| compound | space group | case | functional | N(E) within ~0.4 eV of EF [states/eV per atom] |
|---|---|---|---|---|
| C₂Hf₃N | I4/mmm | Nb(Hf) (next to 2 C and 4 N), 1 of 15 replaced | revTPSS | 0.201 |
| HfTiSe2Te2 | Pm | As substituting for Te (next to 1 Hf and 2 Ti), 1 in 8 | r2SCAN+D3(BJ) | 0.225 |